{"compound": "AlPdNiSc", "space_group": "No. 216", "method": "r²SCAN", "elastic constant (C11) [GPa]": 192, "elastic constant (C12) [GPa]": 118, "elastic constant (C44) [GPa]": 63.4}
{"compound": "GaCd3BiO6", "space_group": "No. 160", "method": "r2SCAN + spin-orbit coupling", "r2SCAN gap with the coupling [eV]": 0.38}
{"compound": "InZn5Ti6", "space_group": "No. 71", "method": "r²SCAN", "states at the Fermi level [per eV per atom]": 0.46}
{"compound": "Zn2Cu3Sc", "space_group": "No. 194", "method": "r²SCAN", "wavelength (dip in reflectance) [nm]": 460, "reflectance (dip in reflectance) [%]": 42}
{"compound": "CdCe2Rb2Se6", "space_group": "No. 12", "method": "r2SCAN+rVV10", "energy above hull [meV/atom]": 79, "cohesive energy [eV/atom]": 4.07, "density [g/cm³]": 4.76}
{"compound": "InAuSr", "space_group": "No. 189", "method": "r²SCAN", "volume [Å³ per atom]": 26}
{"compound": "AlGaBeSe4", "space_group": "No. 82", "method": "r²SCAN", "energy of formation [eV per atom]": -0.9}
{"compound": "BiSeCl", "space_group": "No. 62", "method": "r2SCAN+rVV10", "hole mass (along b) [m_e]": 1.0, "hole mass (along a) [m_e]": 7.3, "hole mass (along c) [m_e]": 9.3}
{"compound": "SnCrIn2Br6", "space_group": "No. 2", "method": "r2SCAN+U+rVV10", "hole mass (at 16° from b) [m_e]": 5.1, "hole mass (at 9° from [11−1]) [m_e]": 8.9, "hole mass (at 26° from the normal to the bc plane) [m_e]": 29}
{"compound": "ordered Cs0.5K0.5CaAs", "space_group": "No. 99", "method": "HSE", "calculated least direct gap [eV]": 2.26, "calculated band gap with spin-orbit coupling [eV]": 1.91}
{"compound": "CdAt", "space_group": "No. 164", "method": "r2SCAN+rVV10", "energy of formation [eV per atom]": -0.3}
{"compound": "Al9Ir3La2", "space_group": "No. 63", "method": "r²SCAN", "remark": "metallic, and in good metals electrons carry most of the heat", "bulk over shear modulus": 1.59, "longitudinal sound speed [km/s]": 5.66, "transverse sound speed [km/s]": 3.31, "mean sound speed [km/s]": 3.67, "Debye temperature [K]": 422, "minimum lattice thermal conductivity [W/(m K)]": 1.0}